Calculated properties

Calculations on a (201)-oriented PtSiS surface (P213) with r²SCAN+rVV10 (remark: may be polar) yield a γ_surf of 1.8 J/m^2. Calculations on a (100)-oriented Bi2Ca3O8 surface (I41/a) with DFT-r2SCAN yield a γ_surf of 0.9 J/m^2. Calculations on the (100) surface of Ca3PbTe4 (Pm-3m) with r²SCAN+rVV10 yield a γ_surf of 0.4 J/m^2. Calculations on a (332)-oriented Mn5Cd4SbTe8 surface (I-4m2) with r²SCAN+rVV10 yield a γ_surf of 0.5 J/m^2. Calculations on a (001)-oriented VCs4Se4 surface (I41/acd) with DFT-r2SCAN yield a γ_surf of 0.2 J/m^2. With r²SCAN+rVV10, we obtain for the (12-32) surface of KMoF7 (R3) a γ_surf of 0.3 J/m^2. With DFT-r2SCAN, we obtain for the (101) surface of Li5Ni4GaTi2O12 (C2) a γ_surf of 0.9 J/m^2. Calculations on the (102) surface of ZnGaAlSiN4 (I-4) with DFT-r2SCAN yield a γ_surf of 2.3 J/m^2. With DFT-r2SCAN, we obtain for a (0001)-oriented Lu2PtB3C3Bi surface (R3) a γ_surf of 1.4 J/m^2. Calculations on a (10-1)-oriented BiLa2Rb4SbF16 surface (P1) with DFT-PBEsol yield a γ_surf of 0.4 J/m^2. With r²SCAN+rVV10, we obtain for a (331)-oriented Hg2PoSe surface (Cmmm) a γ_surf of 0.2 J/m^2. Calculations on a (100)-oriented Sc4Sb4SeS11 surface (P1) with DFT-r2SCAN yield a γ_surf of 0.4 J/m^2. With DFT-r2SCAN, we obtain for a (100)-oriented Hf3MgCN3 surface (Pm-3m) a γ_surf of 1.6 J/m^2. Calculations on a (10-1)-oriented AlInCu2SeS3 surface (P1) with DFT-r2SCAN yield a γ_surf of 0.5 J/m^2. With DFT-r2SCAN, we obtain for the (110) surface of Hf3TiO2N4 (Ibca) a γ_surf of 1.6 J/m^2. With DFT-r2SCAN, we obtain for a (01-12)-oriented Ga2CuLi4 surface (R-3m) a γ_surf of 0.8 J/m^2. Calculations on a (100)-oriented chalcopyrite-type LiPN2 surface with DFT-r2SCAN yield a γ_surf of 2.3 J/m^2. With DFT-r2SCAN, we obtain for a (100)-oriented Be2MgO3 surface (Cmc21) a γ_surf of 1.4 J/m^2. With DFT-r2SCAN, we obtain for a (10-12)-oriented GaTi4C3 surface (P63/mmc) a γ_surf of 2.4 J/m^2. Calculations on the (10-11) surface of W3B2C2 (P63/mmc) with DFT-r2SCAN yield a γ_surf of 3.7 J/m^2. With DFT-r2SCAN, we obtain for a (0001)-oriented barium hafnium sulfide surface (R-3) a γ_surf of 0.4 J/m^2. Calculations on a (101)-oriented MgCeSbN surface (P4/nmm) with DFT-r2SCAN yield a γ_surf of 0.7 J/m^2. With DFT-r2SCAN, we obtain for a (105)-oriented Hf3BN2 surface (Immm) a γ_surf of 1.9 J/m^2. With r²SCAN+rVV10, we obtain for a (31-42)-oriented nitrogen(III) fluoride surface (R3m) a γ_surf of 0.1 J/m^2. Calculations on a (0001)-oriented Na3BSe3 surface (P63/m) with DFT-r2SCAN yield a γ_surf of 0.2 J/m^2. With r²SCAN+rVV10, we obtain for the (1-10) surface of HgIn6Te4 (P-1) (remark: perhaps lowered by a distortion) a γ_surf of 0.4 J/m^2. Calculations on the (211) surface of Ti2WRe (Fm-3m) with DFT-PBEsol yield a γ_surf of 2.9 J/m^2. Calculations on the (11-1) surface of CuTaO3 (C2/m) with r²SCAN+U (remark: perhaps lowered by a distortion) yield a γ_surf of 0.8 J/m^2. With DFT-r2SCAN, we obtain for a (10-12)-oriented MgSi10C10 surface (P3m1) (remark: may be polar) a γ_surf of 3.4 J/m^2. Calculations on a (0001)-oriented In3BrCl3 surface (R3c) with r²SCAN+rVV10 (remark: perhaps lowered by a distortion) yield a γ_surf of 0.2 J/m^2. Calculations on a (110)-oriented spinel In5AgS8 surface with r²SCAN+rVV10 yield a γ_surf of 0.7 J/m^2. With r²SCAN+rVV10, we obtain for a (11-20)-oriented Mg3H4O surface (P3m1) a γ_surf of 1.0 J/m^2.